Computed values

PBEsol ΔSCF on HSE06 geometries predicts that a Ge atom (bonded to 2 Si at 2.41 to 2.49 Å and 1 Ge at 2.47 Å; 2.0 Å from the defect's centre; 6.2 Å into the Si0.5Ge0.5 from the interface) at a Ge vacancy (charge -1; spin moment 1 μB; 4.9 Å into the Si0.5Ge0.5 from the interface) in a stack of fully strained Si0.5Ge0.5 epilayer on (001)-oriented silicon (remark: atoms' shifts narrowly missed their lab check; one small model of the interface) has a Ge 2p ΔBE, initial-state part (with defect minus without, same atom) of -0.52 eV and a final-state relaxation contribution to the Ge 2p BE shift vs. the same atom with no defect of -0.20 eV.